Calculated properties

Calculations on an O vacancy holding two H (charge +1; as H2; the missing O was bonded to 2 In and 1 Ga; nearest metals In at 2.1 Å, Ga at 2.3 Å, In at 3.0 Å, Ga at 3.7 Å and Ga at 3.8 Å) in amorphous InGaZnO$_4$ with LAK on r2SCAN geometries (remark: not checked against measurements; a learned potential made the glass; it may ionize in a larger cell; this form is never the stable one in HSE06) yield an RMS field spread σ$_B$ of the whole In, Ga and H EPR hyperfine pattern about its center of gravity of 657.6 mT, a square root of the second central moment of the full EPR spectrum due to In, Ga and H hyperfine interactions without the nucleus contributing most of 21.3 mT and a spin participation number divided by the number of atoms in the cell (N ≈ 170) of 0.029.